Q: What does DFT (r2SCAN) give for PdP2 [C2/c]?
A: The bulk modulus is 121 GPa.

Q: What does DFT (r2SCAN) give for MgHf2P3 [P-3m1]?
A: The permittivity at 633 nm (ε1) is 6.9 and the permittivity at 633 nm (ε2) is 8.1.

Task: estimate the hybrid DFT (HSE06) result for Ba$_{2}$Ni(OH)$_{6}$ [P2$_{1}$/c, #14].
Answer: sizes of the largest moments within atomic spheres (Ni) 1.73 μB

Q: What does DFT (r2SCAN) give for DyCuCd [P-62m]?
A: The colour CIELAB (L*) is 78, the colour CIELAB (a*) is -6, the colour CIELAB (b*) is -3 and the colour CIELAB (C*) is 7.

Task: estimate the DFT (r2SCAN) result for Ce$_{2}$Ni$_{2}$Sn [Immm, #71].
Answer: permittivity at 633 nm (ε1) 0.86 and permittivity at 633 nm (ε2) 21

Q: What does DFT (r2SCAN) give for Mg$_{6}$Pd$_{5}$Cu [Immm, #71]?
A: The permittivity at 633 nm (ε1) is -11 and the permittivity at 633 nm (ε2) is 6.1.

Task: estimate the DFT (r2SCAN) result for YNiSiC [P4/nmm, #129].
Answer: nearest neighbours (Si–C) 1.79 Å, nearest neighbours (Ni–Si) 2.29 Å and nearest neighbours (Y–C) 2.40 Å

Task: estimate the DFT (r2SCAN) result for SrMgIn$_{6}$ [P4/mmm, #123].
Answer: electrons per atom (filled shells, In 5s) 1.2, band centre from the Fermi level (filled shells, In 5s) -5.34 eV, electrons per atom (filled shells, In 5p) 2.2 and band centre from the Fermi level (filled shells, In 5p) -2.76 eV

Q: What does DFT (r2SCAN) give for vanadium diarsenide (VAs$_{2}$) [C2/m, #12]?
A: The states at the Fermi level is 0.13 per eV per atom.

Task: estimate the DFT (r2SCAN) result for KSrReH$_{9}$ [Pnma, #62].
Answer: electrons per atom (filled shells, K 3p) 6.0, band centre from the Fermi level (filled shells, K 3p) -16.09 eV, electrons per atom (filled shells, Re 5d) 6.1, band centre from the Fermi level (filled shells, Re 5d) -6.16 eV, electrons per atom (filled shells, H 1s) 1.2 and band centre from the Fermi level (filled shells, H 1s) -6.31 eV

Q: What does DFT (r2SCAN) give for CaPa(PO4)2 [P-1]?
A: The hole mass (at 19° from b) is 41 m_e.

Q: What does DFT (r2SCAN) give for Ti$_{10}$CuSb$_{5}$ [I422, #97]?
A: The width of hyperbolic range is 0.00 eV and the mean interband ε2 from 800 to 2500 nm is 38.